GFN1-xTB (tight binding) run on rhombohedral ordered Ga₀.₂₅Al₀.₇₅As₀.₇₅Sb₀.₂₅ [R3m] (remark: without LO-TO splitting) finished: top zone-centre optical mode = 396 cm-1